[LDA] tungsten fluoride (WF5) (C2/m): computed band gap Eg = 0.00 eV
[HSE06+D3] C6H12N2PdS4 (P-1), -1% biaxial strain in the (100) plane: mean atomic volume = 11.4 Å3/atom
[r²SCAN+rVV10] MnGeI4 (C2/m) (remark: doubtful): CBM effective mass = 1.27 m₀
[PBEsol] barium zinc oxide (BaZn2O3) (Immm), on the lattice of SrZn2O3: K0 = 163 GPa